DFT results

With DFT-HSE06, we obtain for GaBP2 (space group P-4m2) (-0.8% uniaxial strain along [100]) a calculated lowest direct band-gap energy E<sub>dir</sub> of 1.424 eV.

Calculations on rhombohedral AlB<sub>4</sub>P<sub>3</sub>As<sub>2</sub> (space group R3m) (at a pressure of 1.5 GPa) with revPBE0 yield a calculated lowest direct band-gap energy E<sub>dir</sub> of 3.188 eV.

With HSE12, we obtain for trigonal AgAlS<sub>2</sub> (silver aluminum sulfide) (space group P3m1) (under biaxial strain of -2.4% in the (11-20) plane) a calculated lowest direct band-gap energy E<sub>dir</sub> of 3.452 eV. In experiments on unstrained AgAlS2 (chalcopyrite, I-42d), the band gap is 3.13 eV.

Calculations on InSb (indium antimonide) with TASK yield a calculated lowest direct band-gap energy E<sub>dir</sub> of 0.362 eV. Measurements on it find a band gap of 0.17 eV (ZnS type, 298 K).